* Cs3La3Te2S4 (#1): r²SCAN+D3(BJ)-ATM (remark: doubtful: it includes the strain energy of another functional's geometry) E_mix (ref. CsLaTe2 and CsLaS2, both R3m) 30.73 meV per atom
* Cs3La3Te5S (Cm): r²SCAN+D3(BJ)-ATM (remark: doubtful: it includes the strain energy of another functional's geometry) E_mix (ref. CsLaTe2 and CsLaS2, both R3m) 10.27 meV per atom